First-principles data

Task: estimate the HSE06 ΔSCF on r²SCAN geometries result for the (B_Ga + P_N) complex in GaN (gallium(III) nitride) (charge 0, atom: P with 1 B at 1.96 Å and 3 Ga at 2.23 Å, part of the defect) (remark: such values missed their lab check, which had only other elements).
Answer: P 2p core-level shift with respect to P_Ga in the +2 charge state -6.19 eV

Q: What does HSE06 ΔSCF on r²SCAN geometries give for P_In in InP (indium(III) phosphide) (charge +2, atom: P with 4 P at 2.25 Å, part of the defect) (remark: such values missed their lab check, which had only other elements; one k-point can split like atoms by about 0.3 eV)?
A: The P 2p core-level shift relative to the perfect crystal is 3.83 eV.

Q: What does PBEsol ΔSCF on r²SCAN geometries give for B on Si's site next to P on Si's site in β-Si3N4 in P63/m (charge 0, atom: P with 4 N at 1.63 to 1.69 Å, part of the defect) (remark: such values missed their lab check, which had only other elements)?
A: The P 2p core-level shift with respect to P_Si in the +1 charge state is -0.74 eV.

Q: What does PBEsol ΔSCF on r²SCAN geometries give for P on C's site next to interstitial H in 4H-SiC in P63mc (4H polytype, charge 0, on the C site with 4 Si at 1.89 Å, atom: P with 4 Si at 2.14 to 2.23 Å, part of the defect) (remark: such values missed their lab check, which had only other elements)?
A: The P 2p core-level shift with respect to P_Si in the +1 charge state is -3.53 eV.

Q: What does r²SCAN ΔSCF give for P on O's site in monoclinic HfO2 in P21/c (charge +1, on the O site with 3 Hf at 2.04 to 2.14 Å, atom: P with 1 O at 1.78 Å and 3 Hf at 2.48 to 2.56 Å, part of the defect) (remark: such values missed their lab check, which had only other elements)?
A: The P 2p core-level shift with respect to P_Hf in the +1 charge state is -5.73 eV, the initial-state term of ΔE_B(P 2p) (reference: P on the Hf site, defect charge +1) is -4.70 eV and the core-hole screening contribution to the P 2p binding-energy shift with respect to substitutional P_Hf with charge +1 is -1.03 eV.

Task: estimate the HSE06 ΔSCF on r²SCAN geometries result for As on Ge's site next to P on Ge's site in diamond-cubic Ge in Fd-3m (at the measured lattice, charge 0, atom: P with 3 Ge at 2.33 to 2.34 Å, part of the defect) (remark: such values missed their lab check, which had only other elements; one k-point can split like atoms by about 0.3 eV).
Answer: P 2p core-level shift with respect to P_Ge in the +1 charge state -1.51 eV

Q: What does PBEsol ΔSCF on r²SCAN geometries give for the (N_S + P_S) complex in 2H-molybdenum(IV) sulfide in P6₃/mmc, No. 194 (2H polytype, at the measured lattice, charge 0, atom: P with 1 N at 2.02 Å and 3 Mo at 2.42 Å, part of the defect) (remark: such values missed their lab check, which had only other elements)?
A: The P 2p core-level shift with respect to P_S in the -1 charge state is 1.63 eV.

Q: What does HSE06 ΔSCF on r²SCAN geometries give for P_Al in alpha-aluminium oxide in R3̄c, No. 167 (charge 0, atom: P with 3 O at 1.73 Å, part of the defect) (remark: such values missed their lab check, which had only other elements)?
A: The P 2p core-level shift with respect to P_Al in the +2 charge state is -3.72 eV.

Q: What does r²SCAN ΔSCF give for P_Si in zincblende SiGe (an ordered alloy, charge +1, atom: P with 4 Ge at 2.41 Å, part of the defect) (remark: such values missed their lab check, which had only other elements; metastable, as the same atoms form a lower defect; one k-point can split like atoms by about 0.3 eV)?
A: The P 2p core-level shift with respect to P_Ge in the +1 charge state is -0.27 eV, the initial-state term of ΔE_B(P 2p) (reference: P on the Ge site, defect charge +1) is -0.09 eV and the core-hole screening contribution to the P 2p binding-energy shift with respect to substitutional P_Ge with charge +1 is -0.18 eV.